Calculated properties

| Compound | Symmetry | Case | Method | Remark | Result |
|---|---|---|---|---|---|
| hafnon (hafnium(IV) silicate) | - | diffusion of interstitial C, path: the lowest for long-range travel along one line, charge +4 | hybrid DFT (HSE06) | not checked against measurements | barrier height for migration 2.07 eV |
| tantalum heminitride | P-31m | diffusion of interstitial Zn | RPBE on r²SCAN geometries | not checked against measurements | migration barrier within the (001) plane 1.36 eV; E_m (3D) 2.66 eV; dissolution energy of Zn at the rate-limiting saddle point (reference: bulk zinc) 6.91 eV; energy of the true interstitial relative to the lowest-energy configuration, in which it occupies a host site 0.01 eV; activation energy for migration as a true interstitial, with no stop on a host atom's site 1.35 eV |
| niobium(III) nitride | P-6m2 | vacancy-mediated migration of Bi, on Nb's site, paired with a vacancy of Nb | PBEsol on r²SCAN geometries | not checked against measurements; activation energies built on it missed their lab check | migration barrier within the (001) plane 3.20 eV; upper limit on the migration energy for diffusion in all three dimensions 3.53 eV; energy of the highest solute–vacancy exchange transition state above the lowest-energy solute–vacancy pair 1.77 eV |
| titanium(IV) carbide | Fm-3m | vacancy-mediated migration of Ca, on Ti's site, paired with a vacancy of Ti | optB86b-vdW on r²SCAN geometries | not checked against measurements; an upper bound; a lower path may be missing; activation energies built on it missed their lab check | E_m (3D) 4.49 eV; energy of the highest solute–vacancy exchange transition state above the lowest-energy solute–vacancy pair 4.10 eV |
| tantalum(III) nitride | P-62m | diffusion of interstitial Fe | DFT (r2SCAN) | not checked against measurements; a lower path may be missing | migration energy along [001] 1.61 eV; upper limit on the migration energy for diffusion in all three dimensions 2.41 eV |
| diffusion of the interstitial F in bulk CsCl-type RhAl | - | - | DFT (r2SCAN) | not checked against measurements | migration energy (E_m) 0.66 eV |
| HfN | Fm-3m | Be migration by the interstitial mechanism | optB86b-vdW on r²SCAN geometries | not checked against measurements | E_m (3D) 1.43 eV; dissolution energy of Be at the rate-limiting saddle point (reference: bulk beryllium) 6.51 eV; energy of the true interstitial relative to the lowest-energy configuration, in which it occupies a host site 0.07 eV; activation energy for migration as a true interstitial, with no stop on a host atom's site 1.35 eV |
| Nb4N3 (niobium nitride) | I4/mmm | diffusion of interstitial Ga | DFT (r2SCAN) | not checked against measurements | migration barrier within the (001) plane 3.45 eV; upper limit on the migration energy for diffusion in all three dimensions 4.56 eV; dissolution energy of Ga at the rate-limiting saddle point (reference: bulk gallium) 7.34 eV |